HfO2/SiO2 on Si(110), O atom (bonded to 3 Hf at 1.98 to 2.15 Å; 4.3 Å into the amorphous HfO2 from the SiO2/HfO2 interface nearest the channel's upper face) in a stack / hybrid DFT (HSE06) (remark: one small model of the interface) / intrinsic-atomic-orbital (IAO) charge of O (ground state) -0.74 e